Relaxed structures from a DFT study of Al on La's site next to Zr on La's site in La2O3 (P-3m1)

They can include metastable forms, forms that only their symmetry keeps from distorting, and reference structures, such as a clean host or a free molecule. Many lattices were held, and may come from another functional. Learned potentials proposed many of the starting structures, and made any amorphous part.

A supercell with the defect (1 Al, 26 La, 42 O and 1 Zr atoms, charge -1), relaxed in r2SCAN:
70
Lattice="9.8381 -3.408 0 1.9676 -10.224 -6.127 -1.9676 10.224 -6.127" pbc="T T T"
La 5.887 -1.188 -10.774
La 1.941 -1.131 -10.795
La 0.019 2.277 -10.782
La 7.839 -4.595 -10.723
O 3.898 -2.309 -10.084
O 7.921 -2.288 -10.078
O 1.961 1.125 -10.145
O 9.835 -5.726 -9.981
O 5.881 -1.132 -8.375
O 3.912 2.274 -8.393
O 7.802 2.366 -8.351
O 3.894 -4.505 -8.261
O 1.952 -1.103 -8.332
O 0.034 2.369 -8.329
O 7.76 -4.583 -8.249
O 9.949 -7.966 -8.092
La 2.058 -5.896 -7.675
La 7.878 -2.254 -7.71
La 1.948 1.141 -7.663
La 5.899 1.151 -7.717
La 3.958 4.538 -7.677
La -0.031 4.694 -7.729
La 7.863 -9.152 -7.562
La 5.791 -5.823 -7.643
La 9.804 -5.609 -7.598
La 3.934 -2.192 -7.62
O 10.041 -10.421 -6.304
O 9.635 -3.243 -6.34
O 7.704 -6.859 -6.237
O 4.227 0.14 -6.241
O 7.864 0.072 -6.111
O 2.01 3.323 -6.096
O 5.842 3.336 -6.063
O -0.059 6.866 -6.125
O 6.156 -10.398 -6.028
O 3.901 -6.471 -6.02
O 5.855 -3.259 -5.998
O 7.609 6.56 -6.026
O 3.962 6.707 -6.028
O 2.03 -2.949 -5.824
La 0.046 2.212 -4.799
La 5.886 -7.96 -4.687
La 7.774 -4.447 -4.675
La 3.964 2.188 -4.728
La 9.891 -7.816 -4.586
La 3.908 -4.453 -4.573
La 5.966 -1.062 -4.612
La 1.99 5.665 -4.601
La 7.895 2.273 -4.543
Zr 1.983 -1.475 -4.353
O 1.98 0.78 -4.231
O 7.947 -9.048 -4.087
O 9.834 -5.429 -4.105
O 1.902 -5.675 -4.016
O 5.898 -5.66 -3.985
O 7.962 -2.203 -3.932
O 3.927 -1.984 -3.947
O 0.01 4.438 -3.945
O 3.855 4.405 -3.888
O 5.924 1.215 -3.795
Al 1.99 1.057 -2.429
O 7.865 -4.558 -2.245
O 0.474 1.984 -2.232
O 3.503 1.972 -2.181
O 4.004 -4.518 -2.136
O 5.967 -1.185 -2.135
O 1.961 -0.678 -2.081
La 9.926 -5.575 -1.558
La 7.991 -2.332 -1.507
La 3.87 -2.174 -1.529

A supercell with the defect (1 Al, 26 La, 42 O and 1 Zr atoms, charge -1), relaxed in HSE06:
70
Lattice="9.8381 -3.408 0 1.9676 -10.224 -6.127 -1.9676 10.224 -6.127" pbc="T T T"
La 5.873 -1.197 -10.763
La 1.92 -1.141 -10.773
La 0.011 2.292 -10.772
La 7.828 -4.593 -10.721
O 1.958 1.127 -10.162
O 3.882 -2.299 -10.076
O 7.923 -2.284 -10.082
O 9.827 -5.73 -9.971
O 5.869 -1.138 -8.378
O 3.913 2.267 -8.402
O 3.901 -4.491 -8.272
O 1.94 -1.097 -8.317
O 0.029 2.381 -8.342
O 7.798 2.369 -8.339
O 7.757 -4.582 -8.249
O 9.956 -7.961 -8.09
La 2.067 -5.9 -7.69
La 5.785 -5.835 -7.654
La 7.878 -2.25 -7.721
La 5.897 1.144 -7.714
La 1.933 1.163 -7.687
La 3.96 4.528 -7.684
La -0.036 4.71 -7.733
La 7.862 -9.159 -7.57
La 9.789 -5.61 -7.609
La 3.929 -2.189 -7.625
O 10.095 -10.447 -6.33
O 7.665 -6.886 -6.262
O 9.608 -3.205 -6.347
O 4.271 0.152 -6.228
O 7.861 0.077 -6.113
O 2.018 3.28 -6.104
O 5.806 3.334 -6.062
O -0.074 6.894 -6.128
O 6.193 -10.407 -6.044
O 3.883 -6.43 -6.037
O 5.85 -3.245 -5.971
O 7.594 6.525 -6.033
O 3.948 6.693 -5.986
O 2.036 -2.954 -5.801
La 0.05 2.205 -4.8
La 5.906 -7.963 -4.673
La 7.762 -4.427 -4.66
La 3.966 2.179 -4.731
La 9.902 -7.804 -4.556
La 3.908 -4.452 -4.561
La 5.964 -1.061 -4.605
La 2.002 5.671 -4.584
La 7.895 2.265 -4.527
Zr 1.982 -1.501 -4.332
O 1.977 0.764 -4.24
O 7.956 -9.051 -4.082
O 9.82 -5.43 -4.12
O 1.897 -5.669 -4.001
O 5.899 -5.666 -3.982
O 0.014 4.444 -3.957
O 7.963 -2.2 -3.927
O 3.926 -1.985 -3.935
O 3.848 4.401 -3.883
O 5.934 1.213 -3.787
Al 1.99 1.051 -2.446
O 0.476 1.984 -2.254
O 7.853 -4.556 -2.247
O 3.499 1.97 -2.198
O 4.006 -4.522 -2.123
O 5.973 -1.195 -2.134
O 1.958 -0.682 -2.086
La 9.925 -5.569 -1.562
La 8.001 -2.327 -1.519
La 3.867 -2.17 -1.534

A supercell with the defect (1 Al, 26 La, 42 O and 1 Zr atoms, charge -1), relaxed in PBEsol:
70
Lattice="9.8381 -3.408 0 1.9676 -10.224 -6.127 -1.9676 10.224 -6.127" pbc="T T T"
La 5.877 -1.2 -10.763
La 1.915 -1.147 -10.769
La 0.015 2.301 -10.765
La 7.824 -4.591 -10.725
O 1.959 1.127 -10.152
O 3.884 -2.291 -10.071
O 7.927 -2.284 -10.08
O 9.819 -5.728 -9.972
O 5.877 -1.144 -8.376
O 3.914 2.265 -8.397
O 7.752 -4.583 -8.255
O 3.907 -4.494 -8.278
O 1.935 -1.106 -8.328
O 0.029 2.377 -8.335
O 7.802 2.367 -8.34
O 9.946 -7.966 -8.115
La 2.063 -5.895 -7.692
La 5.785 -5.838 -7.653
La 7.883 -2.257 -7.719
La 5.899 1.14 -7.711
La 1.936 1.152 -7.681
La 3.953 4.528 -7.686
La -0.028 4.712 -7.726
La 7.862 -9.158 -7.574
La 9.782 -5.612 -7.611
La 3.928 -2.186 -7.626
O 9.614 -3.226 -6.357
O 10.101 -10.444 -6.331
O 7.674 -6.882 -6.256
O 4.261 0.134 -6.243
O 6.205 -10.404 -6.055
O 7.862 0.071 -6.095
O 2.02 3.293 -6.105
O 5.806 3.329 -6.059
O -0.071 6.903 -6.132
O 3.875 -6.428 -6.038
O 5.849 -3.248 -5.953
O 7.594 6.515 -6.041
O 3.937 6.698 -5.972
O 2.029 -2.95 -5.8
La 0.042 2.22 -4.81
La 5.91 -7.966 -4.667
La 7.763 -4.435 -4.657
La 3.968 2.189 -4.739
La 9.901 -7.804 -4.553
La 3.91 -4.448 -4.567
La 5.963 -1.07 -4.606
La 2.004 5.675 -4.586
La 7.888 2.262 -4.529
Zr 1.981 -1.475 -4.352
O 1.977 0.769 -4.261
O 7.954 -9.053 -4.07
O 9.83 -5.43 -4.091
O 1.902 -5.666 -3.988
O 5.896 -5.673 -3.978
O 0.016 4.448 -3.958
O 7.968 -2.206 -3.932
O 3.916 -1.988 -3.928
O 3.852 4.402 -3.885
O 5.923 1.207 -3.796
Al 1.989 1.056 -2.451
O 0.461 1.993 -2.264
O 7.849 -4.551 -2.247
O 3.511 1.979 -2.203
O 4.008 -4.514 -2.132
O 5.976 -1.194 -2.14
O 1.957 -0.698 -2.11
La 9.919 -5.568 -1.553
La 8.008 -2.321 -1.524
La 3.871 -2.168 -1.528

A supercell with the defect (1 Al, 26 La, 42 O and 1 Zr atoms, charge -1), relaxed in RPBE:
70
Lattice="9.8381 -3.408 0 1.9676 -10.224 -6.127 -1.9676 10.224 -6.127" pbc="T T T"
La 5.883 -1.189 -10.776
La 1.941 -1.13 -10.803
La 7.839 -4.594 -10.729
O 1.961 1.124 -10.159
O 3.895 -2.309 -10.085
O 7.921 -2.286 -10.084
O 9.834 -5.728 -9.988
O 5.883 -1.133 -8.374
O 3.911 2.27 -8.396
O 7.761 -4.58 -8.252
O 3.898 -4.499 -8.254
O 1.952 -1.102 -8.333
O 0.036 2.371 -8.332
O 7.798 2.367 -8.348
O 9.952 -7.961 -8.088
La 2.059 -5.889 -7.671
La 7.883 -2.254 -7.712
La 1.947 1.14 -7.664
La 5.895 1.149 -7.715
La 3.958 4.533 -7.678
La -0.031 4.698 -7.731
La 7.871 -9.152 -7.56
La 5.794 -5.822 -7.64
La 9.803 -5.609 -7.603
La 3.933 -2.191 -7.622
O 10.043 -10.42 -6.31
O 9.642 -3.242 -6.34
O 7.707 -6.858 -6.241
O 4.225 0.136 -6.238
O 7.864 0.074 -6.107
O 2.012 3.321 -6.092
O 5.834 3.333 -6.065
O -0.059 6.862 -6.131
O 6.148 -10.394 -6.026
O 3.898 -6.478 -6.022
O 5.862 -3.258 -5.993
O 7.617 6.563 -6.027
O 3.953 6.7 -6.02
O 2.029 -2.952 -5.837
La 0.048 2.218 -4.798
La 5.887 -7.965 -4.694
La 1.988 -7.949 -4.662
La 7.77 -4.444 -4.675
La 3.967 2.19 -4.726
La 9.891 -7.813 -4.586
La 3.907 -4.456 -4.576
La 5.97 -1.062 -4.613
La 1.994 5.664 -4.601
La 7.897 2.271 -4.548
Zr 1.985 -1.476 -4.365
O 1.982 0.779 -4.234
O 7.949 -9.05 -4.09
O 9.83 -5.429 -4.101
O 1.899 -5.675 -4.021
O 5.899 -5.664 -3.989
O 7.966 -2.2 -3.932
O 3.93 -1.989 -3.945
O 0.011 4.44 -3.944
O 3.857 4.403 -3.886
O 5.927 1.214 -3.793
Al 1.994 1.06 -2.412
O 7.86 -4.558 -2.24
O 0.465 1.991 -2.215
O 3.517 1.979 -2.16
O 4.005 -4.52 -2.14
O 5.968 -1.189 -2.13
O 1.963 -0.688 -2.065
La 9.927 -5.577 -1.559
La 7.994 -2.328 -1.506
La 3.869 -2.18 -1.53
